| Compound | System | Theory | Remark | Result |
|---|---|---|---|---|
| Al-doped rutile TiO2 with 2 Al replacing Ti and 1 O vacancy per 16 formula units | most energetically favorable configuration examined, (101) film with +2% biaxial misfit strain, symmetry P1, ideal rutile parent-cell axes | PBEsol on r²SCAN+rVV10 geometries | not checked against measurements; the rutile cell can't hold a distortion that may lower it; for one orientation of the dopants | mean Z*_aa(O) -2.63 e; mean O BEC along b -2.66 e; mean cc component of the Born effective charge tensor of O -3.38 e |
| perovskite-structured CaZrO3 | (001)-oriented film under +1% biaxial strain, space group P21/m, pseudocubic setting with a ≤ b | PBEsol on r²SCAN+rVV10 geometries | not checked against measurements | mean Z*_aa(O) -2.76 e; mean O BEC along b -2.69 e; mean cc component of the Born effective charge tensor of O -2.78 e |
| (Nd, F) co-doped anatase TiO2 (1 Nd_Ti + 1 F_O in 8 f.u.) | lowest-energy arrangement identified, unstressed, Cm, a ≤ b in the ideal anatase setting | PBEsol on r²SCAN+rVV10 geometries | not checked against measurements; its symmetry isn't settled | mean Z*_aa(O) -2.77 e; mean O BEC along b -3.22 e; mean cc component of the Born effective charge tensor of O -2.81 e; mean Z*_aa(F) -3.56 e; mean F BEC along b -0.90 e; mean cc component of the Born effective charge tensor of F -0.88 e |
| perovskite BaZrO3 | stress-free, space group I4/mcm, pseudocubic axes a ≤ b ≤ c | PBEsol on r²SCAN+rVV10 geometries | not checked against measurements; its symmetry isn't settled | mean Z*_aa(O) -2.95 e; mean O BEC along b -2.95 e; mean cc component of the Born effective charge tensor of O -2.96 e |
| B-doped rutile TiO2 with 2 B replacing Ti and 1 O vacancy per 16 formula units | most stable configuration found, cell and ions fully relaxed, P1 symmetry, ideal rutile axes (a ≤ b) | PBEsol on r²SCAN+rVV10 geometries | not checked against measurements | mean Z*_aa(O) -2.78 e; mean O BEC along b -2.83 e; mean cc component of the Born effective charge tensor of O -3.24 e |
| perovskite-structured BaTiO3 | (111) film at +2% biaxial strain, space group Cm, pseudocubic axes a ≤ b ≤ c | PBEsol on r²SCAN+rVV10 geometries | not checked against measurements | mean Z*_aa(O) -2.87 e; mean O BEC along b -2.84 e; mean cc component of the Born effective charge tensor of O -2.84 e |
| rutile cell of 12 TiO2 formula units in which 4 Mg and 8 Ta occupy Ti sites | most stable configuration found, fully relaxed, P42/mnm symmetry, ideal rutile axes, a ≤ b | PBEsol on r²SCAN+rVV10 geometries | not checked against measurements | mean Z*_aa(O) -2.67 e; mean O BEC along b -2.67 e; mean cc component of the Born effective charge tensor of O -3.03 e |
| TiO2:Al (rutile, 4 Al_Ti + 2 V_O in 12 f.u.) | one quasi-random cell, stress-free, space group Pm, the ideal rutile cell's axes a ≤ b | PBEsol on r²SCAN+rVV10 geometries | not checked against measurements | mean Z*_aa(O) -2.48 e; mean O BEC along b -2.48 e; mean cc component of the Born effective charge tensor of O -2.88 e |
| rutile TiO2 with 2 La for Ti and 1 O vacancy in 8 formula units | lowest arrangement found, (110) film at -2% biaxial strain, space group P1, the ideal rutile cell's axes a ≤ b | PBEsol on r²SCAN+rVV10 geometries | not checked against measurements; the rutile cell is probably only metastable; the rutile cell is partly reconstructed; for one orientation of the dopants | mean Z*_aa(O) -2.48 e; mean O BEC along b -2.52 e; mean cc component of the Born effective charge tensor of O -2.82 e |
| Sn-doped rutile TiO2 (1 Sn replacing Ti in 8 formula units) | (110) film, 0% biaxial strain, space group C2/m, ideal rutile axes with a ≤ b | PBEsol on r²SCAN+rVV10 geometries | not checked against measurements | mean Z*_aa(O) -2.95 e; mean O BEC along b -2.95 e; mean cc component of the Born effective charge tensor of O -3.56 e |
| rocksalt MgO with 1 Mg replaced by Ca in a supercell of 16 formula units | stress-free, space group Im-3m, pseudocubic axes a ≤ b ≤ c | PBEsol on r²SCAN+rVV10 geometries | not checked against measurements | mean Z*_aa(O) -2.00 e; mean O BEC along b -2.00 e; mean cc component of the Born effective charge tensor of O -2.00 e |
| TiO2:Mg (rutile, 2 Mg_Ti + 2 V_O in 8 f.u.) | most stable configuration found, cell and ions fully relaxed, P1 symmetry, ideal rutile axes (a ≤ b) | PBEsol on r²SCAN+rVV10 geometries | not checked against measurements; the rutile cell is probably only metastable | mean Z*_aa(O) -2.42 e; mean O BEC along b -2.52 e; mean cc component of the Born effective charge tensor of O -2.59 e |